Computed values

[LAK] WAg (space group Pm-3m): formation energy from the elements = 1.50 eV per atom
[r2SCAN+rVV10] Pb2SiGe3 (space group P3m1) (remark: doubtful: it includes the strain energy of another functional's geometry): formation energy from the elements = 0.25 eV per atom
[PBE+U] Er2GdOsGe3 (space group Cmcm): formation energy from the elements = -0.69 eV per atom
[DFT-PBEsol] ZrGeSiO6 (space group P2): formation energy from the elements = -2.45 eV per atom
[r2SCAN+rVV10] BiSb3S6 (space group R3m) (remark: doubtful: it includes the strain energy of another functional's geometry): formation energy from the elements = -0.34 eV per atom
[optB88-vdW] HgZnSSe (space group R3m): formation energy from the elements = -0.58 eV per atom
[PBEsol+D3(BJ)] Ga2PAs (space group Pmn21): formation energy from the elements = -0.30 eV per atom
[DFT-PBEsol] SnSiGe2 (space group R3m): formation energy from the elements = 0.08 eV per atom